Computed values

Calculations on Ba$_{4}$ZrSnO$_{8}$ (#65) with SCAN+rVV10 (remark: doubtful: it includes the strain energy of another functional's geometry) yield an energy of mixing from Ba2ZrO4 and Ba2SnO4 in the I4/mmm structure of -8.242 meV/atom.